DFT results

When triclinic Pt4Ta2Zr2SiGe3 [P1, triclinic] (m/n superlattice, m = 2, n = 2) is calculated with DFT (r2SCAN), the mean Ta–neighbor distance (15 nearest neighbors) is 3.038 Å.